Computed values

Within r2SCAN meta-GGA, an O atom (bonded to 1 In, 1 Ga and 1 Zn; 2.75 Å from the defect) at interstitial H (charge -1; as a hydroxyl; nearest metals Zn at 2.6 Å, In at 2.7 Å, Ga at 2.7 Å, Zn at 2.8 Å and Ga at 2.9 Å) in amorphous InGaZnO4 with a low mass density of 4.75 g cm⁻³ (remark: such values missed their lab check; a learned potential made the glass; metals trap two of the electrons, and in HSE06 such forms are almost never as stable as charge +1; includes a lasting rearrangement of the glass) is found to have a ¹⁷O quadrupole coupling constant (C_Q) of 4.40 MHz and a quadrupolar asymmetry of 0.70.
Within r2SCAN+rVV10, the band of the rock of CH2 bonded to C and N (mixed with the rock of CH3 bonded to C; 2 modes per cell) at the reacting site after the step Hf(NEtMe)4 → Hf(NEtMe)3* + NEtMe* on bare α-quartz SiO2(0001), closed by siloxane bridges (simulation cell of 1.4 nm²) (remark: not checked against measurements; the product may have lower forms) is found to have an IR intensity per cell with the field normal to the surface of 1.4 km/mol.